Calculated properties

When KLaCdF6 [P-6, No. 174] is calculated with HSE06, the cell parameter a is 6.277 angstrom, the lattice constant c is 3.776 angstrom, the crystal density is 5.213 g/cm³, the mean NN distance is 2.394 angstrom and the mean bond length at the K site for 3-fold coordination is 2.503 angstrom. When a Sc2V2O7(010) slab [C2/m, No. 12] (13.3 Å film) is calculated with HISS, the total magnetic moment per atom is 0.18 Bohr magnetons per atom.